Computed values

V_N near the Al$_{2}$O$_{3}$/GaN(0001) interface, 1.5 Å into the GaN from interface 1, the Ga face, (0001), of GaN against Al2O3, total charge +2, reaction: H in the N vacancy → the vacancy + H on a nearby anion | HISS (remark: one path at one site in one model; more than one step, with one saddle converged; not checked against measurements) | forward barrier 1.30 eV | reverse barrier 1.08 eV
monoclinic ZrO2 (space group P21/c), Co on Zr's site | HSE06 (remark: less sure for a partly filled d or f shell; the host's gap may be too narrow; this method missed its lab check) | transition level above valence band (+2/-1) 0.96 eV | transition level below conduction band (+2/-1) 4.31 eV | transition level above valence band (-1/-2) 2.08 eV | transition level below conduction band (-1/-2) 3.19 eV
bare alpha-Al$_{2}$O$_{3}$(0001), reaction Al* + BF3(g) → [1 B in Al's place]* + AlF3(g) at a top Al atom (originally bonded to 3 O), periodic surface cell, 1.37 nm² in area | rev-vdW-DF2//r2SCAN+rVV10 (remark: not checked against measurements) | reaction energy of the conversion -0.64 eV
the first intermediate in the aqueous cleavage of the Ge-Si bond of GeH2(OH)-SiH3 (a cluster model of SiGe) by F⁻, 3 further explicit waters, etchant at 1 mol/L, associative path; at this point: adduct | ωB97M-V/SMD//B3LYP-D4 | Ge-Si Wiberg bond order (bond to the leaving group) 0.97 | intrinsic atomic orbital charge on the central Ge 0.67 e | intrinsic atomic orbital charge on the leaving Si 0.40 e | Ge-F Wiberg bond order (new bond) 0.24
layered hexagonal Al$_{0.75}$Sc$_{0.25}$N alloyed with B (8.33% of the cation sublattice), flat layers imposed, wz (0001) in-plane lattice, ε$_{∥}$ = -3%, 1 SQS, Al$_{32}$Sc$_{12}$B$_{4}$N$_{48}$ | HSE06 on r2SCAN+rVV10 geometries (remark: this method missed its lab check) | computed band gap (counting any defect levels) 3.45 eV
α-cristobalite SiO2(101) with 4.9 single silanols per nm², band of the antisymmetric deformation of CH3 bonded to N (mixed with the umbrella of CH3 bonded to N; 8 modes per cell) at the reacting site after the step O-H* + SiMe2(NMe2)2 → O-SiMe(NMe2)2* + CH4, 1.6 nm² cell | PBEsol (remark: not checked against measurements; the product may have lower forms; rough, from few k-points) | infrared intensity (per cell, summed over both in-plane directions) 95 km/mol
acetone adsorbed on Ru(0001), with a full layer of H in fcc hollows, coverage 0.99 per nm², intact | r2SCAN+rVV10 (remark: at best metastable, as a reacted form is lower in r2SCAN+rVV10) | shortest nonbonded distance from adsorbate O to surface Ru 3.35 Å
Mo (space group #229), free-standing (100) slab, 1.42 nm thick,, 9-layer slab at 300 K, current in the [001] direction, from site projections within atomic spheres | r2SCAN | share of the ballistic conductance (layer 1 from the top) 23.3 % | share of the ballistic conductance (layer 2 from the top) 5.9 % | share of the ballistic conductance (layer 3 from the top) 10.5 % | share of the ballistic conductance (layer 4 from the top) 6.1 % | share of the ballistic conductance (layer 5 from the top) 8.4 %
the reaction CCCCC* → CCCC* + C* on Si-terminated NiSi2(111) | harmonic transition-state theory on r2SCAN+rVV10//rev-vdW-DF2 (remark: the same calculation in rev-vdW-DF2 missed its lab check on barriers; the surface itself rearranges) | log10 of the forward rate constant in s⁻¹ (200 °C) -9.3 | log10 of the forward rate constant in s⁻¹ (300 °C) -5.6 | log10 of the forward rate constant in s⁻¹ (400 °C) -2.9 | log10 of the backward rate constant in s⁻¹ (300 °C, per site at unit coverages) 9.6
SF$_{6}$ adsorbed on H-terminated Si(100)-(2×1) with one H per dimer atom, molecular adsorption, coverage 0.85 nm⁻² | ωB97M-V//r2SCAN+rVV10 (remark: not checked against measurements; at best metastable, as a reacted form is lower in r2SCAN+rVV10) | adsorption energy (negative if bound) -0.25 eV
gas-phase reaction SiCl(CH3)3 + SiH(OSiH3)3 → SiH(CH3)3 + SiCl(OSiH3)3, second reactant: a molecular model of a hydride; surface modeled: silica | r2SCAN-D4//ωB97X-D3(BJ) (remark: not checked against measurements) | reaction enthalpy at 298 K 7.9 kJ/mol
amorphous In-Ga-Zn-O (In:Ga:Zn = 4:2:3), O atom (bonded to 3 In and 1 Ga at 1.90 to 2.29 Å), non-defective cell, melt-quench realization 6 | LAK on r2SCAN geometries (remark: such values missed their lab check; a learned potential made the glass) | quadrupole coupling C_Q of ¹⁷O 3.57 MHz